crystal; space group; system; method; remark; effective mass of electrons [mₑ]
CaCO3; Pnma; (001)-plane biaxial strain: +0.8%; DFT-PBEsol; doubtful: the differences between the cells may be largely numerical noise or rounding; 1.38
CsRb3H2Br2; I4/mmm; -; DFT-PBE; -; 0.55
Bi2Te3; -; 2D sheet; DFT-PBE; -; 0.09
Sn2Pb2SSe3; Pm; -; GLLB-SC; -; 0.22
GeSi2N4; Pm; at 6 GPa; GFN1-xTB (tight binding); -; 0.91
K5CuSe3; P-62m; -; rSCAN; -; 0.29
HfZrO4; Pc; at 12 GPa; DFT (r2SCAN); doubtful; 1.88
PbTiI6; R3; -; DFT (LDA); doubtful; 2.65
BaSrHf2O6; Cmmm; -; AM05; -; 0.47
InGaAlP3; P3m1; -; rSCAN; -; 0.15
MgZnO2; R3m; (0001)-plane biaxial strain: +2.4%; DFT-PBEsol; -; 0.23
CdMgW2O8; P2; -; DFT (LDA); -; 2.43